formula & symmetry & system & functional & remark & result \\
\hline
amorphous ZnSnO3 & - & one Ne atom, at one cell's bottleneck, centred 1.04 Å from the nearest atom of the undisturbed glass, closest contact Ne to Zn 2.11 Å & transition-state theory on r2SCAN+rVV10 & not checked against measurements; a learned potential made the glass; bonds of the glass change; the gas only turns or shifts at the saddle; uncertain by an order of magnitude or more; a real film may be far more permeable & log10 of the permeability in mol/(m s Pa) (that cell's, dilute gas, 25 °C) -47.8; log10 of the permeability in mol/(m s Pa) (that cell's, dilute gas, 200 °C) -35.3; log10 of the permeability in mol/(m s Pa) (that cell's, dilute gas, 400 °C) -28.9 \\
gaseous Zr(MeCp)(OMe) & - & name: methoxo(methylcyclopentadienyl)zirconium & binary-encounter-Bethe (BEB) theory on G0W0 levels//ωB97X-D3(BJ) & not checked against measurements & peak total electron-impact ionization cross section 26.6 Å²; electron energy at the peak of the ionization cross section 69 eV \\
4H-SiC & - & pair made of a boron substitutional on carbon and a vanadium substitutional on silicon, 4H polytype, charge 0, on the C site with 4 Si at 1.89 Å and the Si site with 4 C at 1.88 to 1.89 Å, atom: B with 1 V at 1.94 Å and 3 Si at 1.95 Å, part of the defect & PBEsol ΔSCF on r2SCAN geometries & such values missed their lab check, which had only other elements & core-level B 1s binding-energy shift (relative to B on Si's site at charge -1) -2.70 eV \\
Na on W's site in amorphous Ni55W45 & - & mean over sites & r²SCAN & not checked against measurements; a learned potential made the glass; only 1 site gave a value; sites were chosen for an easy hop of the host's atom & binding energy to a neighbouring W vacancy (positive if they attract) 0.64 eV \\
amorphous Ga-Zn-O with Ga:Zn = 2:1 & - & O atom (bonded to 2 Ga and 1 Zn; 2.87 Å from the defect) at an O vacancy with one H 2.8 Å away (charge -1; as H on metal; the missing O was bonded to 2 Ga and 1 Zn; the metals nearest to the vacant site are Ga at 1.5 Å, Ga at 1.5 Å, Zn at 2.6 Å, Ga at 3.5 Å and Zn at 3.5 Å) & r²SCAN & not checked against measurements; a learned potential made the glass; metals trap two of the electrons; without the cell's charged background, about 0.2 eV higher per unit of positive charge; with the core hole its sign may differ & initial-state O 1s binding-energy shift (relative to its element's mean in the defect-free film) -0.31 eV; initial-state O 1s binding-energy shift (relative to the same atom without the defect) -0.12 eV \\
S at the fcc Au Σ5 (210)[001] symmetric tilt GB & - & solute coverage of one atom per 0.76 nm² & r²SCAN & not checked against measurements & free-surface segregation energy from a substitutional site in bulk Au (negative if bound) (solute left where the cleavage finds it) -1.67 eV \\
Ir(111), with a quarter layer of O in fcc hollows (2×2) & - & Si atom (bonded to F and 3 C) of intact adsorbed SiMe3F, coverage 0.98 per nm² & r2SCAN ΔSCF on r2SCAN+rVV10 geometries & not checked against measurements; the hole is probably overscreened in this small cell & core-level Si 2p3/2 binding-energy shift (relative to Si bonded to F and 3 C in gaseous SiMe3F, after adding the adsorbate-free surface's work function) -0.28 eV; final-state (screening) part of the Si 2p3/2 shift (relative to Si bonded to F and 3 C in gaseous SiMe3F, after adding the adsorbate-free surface's work function) -1.47 eV \\
amorphous Ga-Zn-O with Ga:Zn = 1:1 & - & H on metal at an O vacancy holding two H (charge +2) & LAK on r2SCAN geometries & such values missed their lab check, which had only other elements; a learned potential made the glass; some sites include a lasting rearrangement of the glass & size of the quadrupole coupling C_Q of ²H (mean over 8 sites) 0.077 MHz; size of the quadrupole coupling C_Q of ²H (lowest of 8 sites) 0.057 MHz; size of the quadrupole coupling C_Q of ²H (highest of 8 sites) 0.114 MHz; scatter (1σ) of the size of the quadrupole coupling C_Q of ²H (over 8 sites) 0.017 MHz \\
single Zn atom adsorbed on clean ZrN(100) & - & - & transition-state theory on RPBE with r2SCAN+rVV10's prefactor & the same calculation in r2SCAN+rVV10 missed its lab check on barriers; the program warned about an electronic state; only a scale, as the barrier is under 3 kT & rate per path of hopping in the easiest direction (25 °C) 6.7e+11 s⁻¹; rate per path of hopping in the easiest direction (100 °C) 8.4e+11 s⁻¹; rate per path of hopping in the easiest direction (250 °C) 1.1e+12 s⁻¹; rate per path of hopping in the easiest direction (400 °C) 1.3e+12 s⁻¹ \\
subsurface interstitial N in stepped Rh(211) & - & least tightly bound of 4 adsorbed N per cell (5.6 per nm²), incorporated at its most favorable site 2.15 to 4.3 Å into the slab, with the others kept on the surface & rev-vdW-DF2 & - & height of N above the clean surface's top atoms -3.72 Å; distance from N to the nearest Rh 1.99 Å; distance from N to the nearest other N of the layer 4.64 Å; Bader charge of N -0.83 e \\
hydroxylated α-Al2O3(1-102) (4.1 terminal OH/nm², 4.1 bridging OH/nm²) & - & Si atom (in Cl3Si; bonded to 3 Cl, and to O of the surface) of reacted SiCl4 (split into Cl3Si (on O) and Cl (on Al)), areal coverage of 0.82 per square nanometer & r2SCAN+rVV10 & other products may be lower & shortest bond length Si-Cl 2.01 Å; longest bond length Si-Cl 2.05 Å; bond length Si-O (to the surface) 1.63 Å; height above the adsorbate-free surface's top heavy atom 1.4 Å \\
amorphous In-Ga-Zn oxide (In:Ga:Zn = 1:2:1) & - & Zn atom (bonded to 4 O; 3.91 Å from the defect) at interstitial H (charge -1; as H on metal; nearest metals Ga at 1.6 Å, Ga at 1.8 Å, Ga at 2.8 Å, In at 3.0 Å and Ga at 3.2 Å) & r²SCAN & such values missed their lab check; a learned potential made the glass; usually not the lowest form at this charge & quadrupole coupling C_Q of ⁶⁷Zn -18.0 MHz; field-gradient asymmetry η 0.68 \\
Ni2Al3 & P-3m1 & randomly placed N atoms on Ni sites, 6.0 per 100 lattice sites, or 15% of the Ni sites & PBEsol & many defects may have changed form on relaxing & typical distance from N to the nearest N 2.97 Å; typical distance from N to the nearest Ni 3.33 Å; typical distance from N to the nearest Al 1.89 Å; typical distance from Ni to the nearest Ni 2.66 Å; typical distance from Ni to the nearest Al 2.38 Å; typical distance from Al to the nearest Al 2.70 Å \\
Ge–O bond cleavage in Ge(OH)3-OGe(OH)3 (a cluster model of GeO2) by HF2⁻ in aqueous solution & - & microsolvated with 1 extra H2O, 1 mol·L⁻¹ etchant, associative (via adduct) & r2SCAN-D4/SMD//B3LYP-D4 & this method missed its lab check; in ωB97M-V/SMD it lies below a neighboring minimum, so is no barrier from that side; with so few waters the separated reactants lie too high, so the etchant seems too reactive & Gibbs energy of the second transition state relative to the separated reactants (H transfer, 25 °C) -9.2 kJ/mol \\
OH-terminated α-cristobalite SiO2(101) with 4.9 single Si-OH groups per nm² & - & band of the torsion of OH bonded to Si (one mode per cell) at the reacting site after the step O-SiMe3* + ZrCl4 → O-ZrCl3* + SiMe3Cl (earlier: SiMe3(NMe2) binds at O-H and loses NMe2 as HNMe2), cell covering 1.6 square nanometres & PBEsol & not checked against measurements; the product may have lower forms; rough, from few k-points & infrared intensity (per cell, summed over both in-plane directions) 110 km/mol \\
bare AlN(10-10) & - & ordered monolayer of the thiol C12H23F3S (R-SH → RS* + H*, R = 12,12,12-trifluorododecyl, H* on a surface anion), 4.32 molecules per nm², 2 per cell & rev-vdW-DF2 & this kind of calculation missed its lab check; such changes were mostly too negative & change in work function on coating (the step in the vacuum level, with no band bending) 1.39 eV \\
bare NiAl(110) & - & ordered monolayer of the sulfonic acid C8H18O3S (R-SO3H → RSO3* + ½ H2, R = octyl), 4.33 molecules per nm², 1 per cell & optB88-vdW on rev-vdW-DF2 geometries & not checked against measurements & reaction energy per molecule (from the uncoated surface and the gas, negative if favourable) -2.88 eV \\
RuAl & Pm-3m & beryllium substitutional on aluminum, rich limits from the elemental reference phases or the onset of spontaneous vacancy formation, neglecting secondary compound phases & RPBE on r2SCAN geometries & not checked against measurements & solution energy (Ru-rich, Be from bulk Be) 0.06 eV; solution energy (Al-rich, Be from bulk Be) 1.32 eV \\
aqueous scission of the aluminum–nitrogen bond in AlF2(H2O)-NHAl(OH)2(H2O) (a molecular model for AlN) by HF in the presence of H3O⁺ & - & 1 M pre-complexed etchant, +3 explicit H2O, new metal-ligand bond forms first & ωB97M-V/C-PCM//B3LYP-D4 & this method missed its lab check; includes the metal's uptake of water; the metal may hold too few waters; forms with a further bridge, which can be much lower, were left out & Gibbs energy of the reactant complex relative to the separated reactants (25 °C) -55.1 kJ/mol; Gibbs energy of the first transition state relative to the separated reactants (Al-F forms and H transfer, 25 °C) -55.9 kJ/mol; Gibbs energy of the intermediate relative to the separated reactants (with the bond whole and a new group other than water on the metal, 25 °C) -94.6 kJ/mol; Gibbs energy of the second transition state relative to the separated reactants (Al-N breaks, 25 °C) -54.8 kJ/mol; Gibbs energy of the product complex relative to the separated reactants (25 °C) -151.4 kJ/mol \\
surface reaction SiN(CH3)2(ads) → N(CH3)2(ads) + Si(ads) on Ti5Si3(0001) with mixed Si/Ti termination & - & - & optB88-vdW//rev-vdW-DF2 & the same calculation in rev-vdW-DF2 missed its lab check; the program warned about an electronic state & activation barrier from the adsorbed reactant 0.99 eV \\
first transition state in the aqueous cleavage of the Si-Sb bond of SiH2(OH)-SbH2 (a cluster model of antimony-doped silicon) by F⁻ with NH4⁺ & - & 3 further explicit waters, etchant at 1 mol/L, its parts already together, associative path; at this point: Si-F forms & B3LYP-D4/C-PCM & the vibrations don't confirm a saddle & Si-Sb distance (bond to the leaving group) 2.596 Å; Si-F distance (forming bond) 2.430 Å; angle between the forming bond and the bond to the leaving group 77 degrees \\
reaction Sc(Me-amd)Cp2(g) + 3 Al(C2H5)3(g) → Al3Sc(s) + 12/5 CpH(g) + 9 C2H4(g) + 2 HCN(g) + 29/5 H2(g) & - & Me-amd: N,N'-dimethylacetamidinate & CCSD(T) with measured sublimation enthalpies and rev-vdW-DF2's formation energy of the solid & - & reaction enthalpy at 298 K 12.63 eV \\
surface obtained by adding 4.6 N atoms per nm² to bare Cu(111) & - & recoil ejection of N from the surface, N atom 0.03 Å below the topmost atom, with 4 N-Cu bonds to the surface, recoil along the outward surface normal, 0.66 nm² cell, 0 K & r2SCAN molecular dynamics & not checked against measurements & outward kinetic energy left to the N once it has escaped (estimated after a recoil of 5.551 eV) 0.39 eV; outward kinetic energy left to the N once it has escaped (estimated after a recoil of 7.049 eV) 2.05 eV \\
reaction Hf(N(CH3)2)2(NH3)(Cp)* → Hf(HN(CH3)2)(N(CH3)2)(NH2)(Cp)* on Hf/N-terminated HfN(100) & - & - & optB88-vdW//rev-vdW-DF2 & the same calculation in rev-vdW-DF2 missed its lab check; a much lower path may exist; further bonds break past the saddle & activation barrier from the adsorbed reactant 1.33 eV \\